Simulation summary

cesium aluminum bromide CsAlBr4 in Pnma, No. 62; r2SCAN+rVV10; net magnetic moment μ: 0.00 Bohr magnetons per atom